DFT results

## pair of In2S3 monolayers isostructural with α-In2Se3 and stacked fourfold side to fourfold side as AcBbA (lower) and BcCaB (upper), biaxially strained by -4%, stacking written from the bottom layer up, anion sites capitalized
rev-vdW-DF2 with spin-orbit coupling results
remark: not checked against measurements; a layer's own planes slip at some shifts, so it may keep its form only by symmetry
VB edge position at Γ relative to E_vac on the upper side: -6.901 eV
VBM weight on layer 1 from the bottom: 0.00 %
VBM weight on layer 2 from the bottom: 100 %
conduction band minimum at Γ relative to the top vacuum level: -6.054 eV
CBM weight on layer 1 from the bottom: 50 %
CBM weight on layer 2 from the bottom: 50 %

## bare AlN(10-10), surface N atom (bonded to 3 Al, and to B of the adsorbate; 0.1 Å below the adsorbate-free surface's top heavy atom) beside intact adsorbed BF3, coverage 1.08 per nm²
HSE06 ΔSCF on r²SCAN+rVV10 geometries results
remark: its lab check passed, but had no case like this; at best metastable, as a reacted form is lower; a bond of the surface opens
N 1s core-level binding energy (CLBE, from the surface's pre-adsorption vacuum level, aligned to one measured peak): 401.97 eV
N 1s binding energy shift relative to the substrate peak: 0.85 eV

## dissociation step O2(a) → 2 O(a) over Ru(0001) with an adlayer of 5.9 CH3 per nm², slab area 1.02 × 10⁻¹⁴ cm² per cell
harmonic transition-state theory on rev-vdW-DF2 results
remark: this method missed its lab check on clean surfaces' barriers; any barrier to entering the layer is left out
log10(reaction probability per collision from the gas) at 300 °C, site blocking by the layer ignored: 0.0

## amorphous Ga-Zn oxide (Ga:Zn = 2:1), O atom (bonded to 2 Ga and 1 Zn; 2.89 Å from the defect) at an O vacancy holding one H (charge +1; as H on metal; the missing O was bonded to 2 Ga and 2 Zn; nearest metals Ga at 2.2 Å, Zn at 2.4 Å, Ga at 2.4 Å, Zn at 2.6 Å and Ga at 3.5 Å)
r2SCAN results
remark: not checked against measurements; a learned potential made the glass; without the cell's charged background, about 0.2 eV higher per unit of positive charge; with the core hole its sign may differ
O 1s binding energy shift without final-state effects, relative to the O average in the defect-free film: 0.05 eV
initial-state chemical shift of the O 1s XPS binding energy from the same atom's defect-free value: 0.02 eV